| crystal | space group | functional | remark | magnetic moment per atom [Bohr magnetons per atom] |
|---|---|---|---|---|
| tetragonal Al₂SeO₆ | P4₂/mnm | HSEsol | - | 0.00 |
| triclinic Zn₁₅CaSi₈O₄₀ | P1 | r²SCAN | - | 0.00 |
| rhombohedral SmCsS₂ | R-3m | r2SCAN+rVV10 | 4f moments left out | 0.00 |
| triclinic silver dimolybdate (Ag₂Mo₂O₇) | P-1 | r²SCAN | - | 0.00 |
| monoclinic CdSn₇S₈C₈N₈F₈ | Cm | HSE06+D3 | - | 0.00 |
| hexagonal Al₃Gd | P6₃/mmc | r²SCAN | - | 0.00 |
| orthorhombic Hf₄SrN₆ | Cmcm | r²SCAN | - | 0.00 |
| orthorhombic Ta₃GeN | Cmcm | r2SCAN+rVV10 | - | 0.00 |
| tetragonal Ni₄Cr | I4/m | r²SCAN | - | 0.00 |
| orthorhombic CuNa₂O₂ | Immm | r²SCAN | - | 0.00 |
| triclinic Ga₄Sr₃O₉ | P-1 | r²SCAN | - | 0.00 |
| monoclinic La₃O₃Se | C2/m | r2SCAN+rVV10 | the magnetic order is undecided | 0.14 |
| cubic uranium dodecaboride (UB₁₂) | Fm-3m | r²SCAN | - | 0.00 |
| rhombohedral scandium carbodiimide (Sc₂(CN₂)₃) | R-3c | HSE06 | - | 0.00 |
| Ba4Nb6O19 | I23 | r2SCAN+rVV10 | - | 0.00 |
| monoclinic Ga₂₄GeSi₇C₈N₂₄ | Cm | r2SCANh | - | 0.00 |